Simulation summary

crystal, space group, system, method, result, expt.
Heusler LiNi2Ge, "Fm-3m, cubic", no spin, r2SCAN meta-GGA, mass density 7.38 g/cm^3; cohesive energy of the solid 4.00 eV/atom; DOS at E_F 0.593 per eV per atom, -
In, Fddd, -, r2SCAN+rVV10, mass density 7.41 g/cm^3; ΔE vs. competing phases 11 meV per atom; cohesive energy of the solid 2.65 eV/atom; DOS at E_F 0.40 per eV per atom, "In (I4/mmm): cohesive energy = 2.52 eV per atom (0 K); In (distorted cubic close-packed, I4/mmm): density = 7.29 g/cm³ (298 K)"